First-principles data

We ran r²SCAN+D3(BJ) on a sheet of monoclinic digallium triselenide (No. 12) (2 layers) and found that its effective mass of electrons is 0.21 m₀. We ran HSE06 on a (100) film of Na3H2I (about 9 Å thick (on the ordered crystal's own axes), with Rb for the outermost Na) and found that its ionization potential is 4.20 eV. We ran HISS on orthorhombic Al4CuPdCa2 (010) (No. 38) (4.2 Å film) (remark: doubtful: it includes the strain energy of another functional's geometry) and found that its surface energy σ is 1.16 J/m2. When cubic LaOH (110) (No. 216) (6.0 Å film) is calculated with r²SCAN+rVV10, the calculated lowest direct band-gap energy E_dir is 3.486 eV. We ran rev-vdW-DF2 on Bi substituting for Te (site 1 of 2) in NbW3Se6Te2 (P3m1) (1 in 6) (remark: doubtful: it includes the strain energy of another functional's geometry) and found that its substitution energy E_sub is 1.55 eV. We ran r2SCAN on copper-site lead (site 2 of 2) in mohite (dicopper tin trisulfide) (1 in 12) and found that its substitution energy E_sub is 1.32 eV. We ran PBEsol+SOC on a (001) film of neodymium monotelluride (about 10 Å thick, with La for the outermost Nd) and found that its total magnetic moment per atom is 0.63 μB/atom. We ran AM05 on orthorhombic Sn3Pd2RhY2La (No. 38) (remark: doubtful: it includes the strain energy of another functional's geometry) and found that its ΔHf is -0.93 eV/atom. When ScFeZn4 (F-43m) is calculated with PBEsol, the DOS within ~0.4 eV of EF is 0.560 states/eV per atom, the spin polarisation in the vicinity of the Fermi level is -86.01 % and the maximum site-projected spin moment is 1.712 μB. We ran LDA on orthorhombic In3As2Sb (110) (No. 36) (8.6 Å film) (remark: doubtful: it includes the strain energy of another functional's geometry) and found that its surface energy σ is 0.54 J/m2. When trigonal RhNbBaO6 (11-20) (No. 149) (7.9 Å film) is calculated with r2SCAN, the surface energy σ is 0.58 J/m2. When orthorhombic iron monoaluminide (No. 74) is calculated with PBEsol, the total magnetic moment per atom is 0.82 μB/atom. We ran HSE06 on tetragonal Ni2PdGe2Si (No. 99) and found that its bulk modulus is 144 GPa. When a neutral vacancy on the lanthanum sublattice (next to 3 As, 1 Sb and 2 Te) in monoclinic La4SbAs2Te (No. 10) (32-atom cell) is calculated with PBEsol, the DOS within ~0.4 eV of EF is 0.203 states/eV per atom. When monoclinic MgO8Cl2 (No. 14) is calculated with DSH, the calculated largest gap near EF is 11.38 eV and the calculated highest occupied to lowest unoccupied eigenvalue gap is 11.38 eV. When indium-site zinc (site 1 of 3) in tetragonal Al2In5As7 (No. 119) (1 in 10) is calculated with PBEsol, the substitution energy E_sub is 0.52 eV.